DFT results

Sr2CoScAsO3 (space group P4/nmm, #129) was studied in r2SCAN, where its formation energy from the elements equals -2.55 eV atom⁻¹. FeSbO4 (space group Cm, #8) was studied in r2SCAN+U, where its energy gain of the most stable spin configuration, collinear or otherwise, over ferromagnetic alignment equals 75 meV per magnetic atom. Within r2SCAN+rVV10, perovskite RbCaH3 is found to have a net magnetic moment μ of 0.00 μ_B/atom. Within PBE, NaBe4P3 (space group R-3m, #166) is found to have a crystallographic density D_x of 2.18 g/cc, a decomposition energy (negative if stable) of 2 meV per atom and an energy of cohesion of 3.66 eV atom⁻¹. SrGdCrO4 (space group C2/m, #12) was studied in r2SCAN+U, where its net magnetic moment μ equals 1.00 μ_B/atom. Ra3BaGe2 (space group P21/m) was studied in HSE06, where its calculated smallest direct gap equals 0.28 eV. Within HSE06, NaMg2InSe4 (space group R-3m) is found to have a calculated band-gap energy of 2.32 eV. Within r2SCAN, CsTbS2 (space group R-3m) is found to have a crystallographic density D_x of 5.04 g/cc and a decomposition energy (negative if stable) of -143 meV per atom. Within PBE, ZrPdIn (space group P-62c, #190) is found to have an atomic volume of 19.7 A^3/atom. SrBeNCl (space group Cmce, #64) was studied in r2SCAN, where its shear modulus μ equals 40 GPa and its modulus of elasticity in tension equals 99 GPa. MgSn2P2 (space group R-3m, #166) was studied in rev-vdW-DF2, where its atomic volume equals 22.5 A^3/atom. Within PBE, AuUSe (space group P4/nmm) is found to have an atomic volume of 22.9 A^3/atom. Within r2SCAN, Th4Ni3Ir (space group Pmc21) is found to have a crystallographic density D_x of 12.16 g/cc, a decomposition energy (negative if stable) of 11 meV per atom, an energy of cohesion of 6.17 eV atom⁻¹ and a Fermi-level density of states of 0.78 per eV per atom. Within r2SCAN+rVV10, Ba3MnO4 (space group R-3c) is found to have a formation energy from the elements of -2.59 eV atom⁻¹. Within the learned potential PET-OMATPES, at its own relaxed structure and not DFT's, Gd3Ag2Au4In3 (space group I4/mmm, #139) is found to have a volume V from ML-potential-only geometry optimization of 21.51 A^3/atom, a formation energy of the structure optimised solely with a machine-learnt potential of -0.626 eV atom⁻¹ and an energy above the hull after geometry optimization with a machine-learning force field alone of 37 meV per atom. TlBiTe2 (space group R-3m) (no spin) was studied in r2SCAN+rVV10, where its crystallographic density D_x equals 8.00 g/cc and its energy of cohesion equals 2.82 eV atom⁻¹. When TlBiTe2 (rhombohedral, R-3m) is measured, the density is 8.06 g/cm³ (experimental density).